Calculated properties

Calculations on a neutral Te vacancy (site 4 of 4) in CdZn6Se3Te4 [R3m] (42-atom cell, from the pure elements) with LDA (remark: doubtful: it includes the strain energy of another functional's geometry) yield a formation energy of 3.35 eV.
With HSE06, we obtain for a neutral S-on-Se antisite (site 2 of 3) in Ge6SSe3Te2 [P3m1] (36-atom cell, from the pure elements) (remark: doubtful: it includes the strain energy of another functional's geometry) a formation energy of 0.15 eV.
With r2SCAN+rVV10, we obtain for the H_i^0 defect in rhombohedral ordered Y3Sc0.5Ga0.5N4 [No. 166] (48-atom cell, chemical potentials of the pure elements) a formation energy of 0.35 eV.
Calculations on the Sb_P^0 defect in orthorhombic ordered In0.5Ga0.5P0.5Sb0.5 [No. 24] (32-atom cell, chemical potentials of the pure elements) with PBEsol yield a formation energy of 0.59 eV.
Calculations on the H_i^0 defect in rhombohedral BaMgPdSr [No. 160] (28-atom cell, chemical potentials of the pure elements) with HSE06 (remark: doubtful: it includes the strain energy of another functional's geometry) yield a formation energy of -0.48 eV.
With HSE06, we obtain for the V_Ba^0 defect (site 2 of 2) in trigonal Ba3O9Pb2Sc [No. 164] (30-atom cell, chemical potentials of the pure elements) (remark: doubtful: it includes the strain energy of another functional's geometry) a formation energy of 11.17 eV.
Calculations on a neutral In interstitial in ZnIn2SnO6 [R3] (40-atom cell, from the pure elements) with HSE06 (remark: doubtful: it includes the strain energy of another functional's geometry) yield a formation energy of 5.62 eV.
With LDA, we obtain for the V_Ca^0 defect (site 1 of 2) in rhombohedral BiCa2O6Sn [No. 146] (30-atom cell, chemical potentials of the pure elements) (remark: doubtful: it includes the strain energy of another functional's geometry) a formation energy of 8.06 eV.
Calculations on the V_S^0 defect (next to 1 Fe and 3 Ni) in tetragonal CoFeNi4S8 [No. 119] (28-atom cell, chemical potentials of the pure elements) with PBEsol yield a formation energy of 2.61 eV.
Calculations on the S_Ga^0 defect (next to 1 Ga, 2 S and 1 Se) in a sheet of ordered GaSe0.5S0.5 (32-atom cell, chemical potentials of the pure elements) with PBEsol yield a formation energy of 2.78 eV.
Calculations on the V_Mg^0 defect in monoclinic AgF4Mg [No. 14] (24-atom cell, chemical potentials of the pure elements) with rev-vdW-DF2 (remark: doubtful: it includes the strain energy of another functional's geometry) yield a formation energy of 10.28 eV.
Calculations on the Ni_Bi^0 defect in cubic BiLaNi [No. 216] (24-atom cell, chemical potentials of the pure elements) with PBEsol yield a formation energy of 3.38 eV.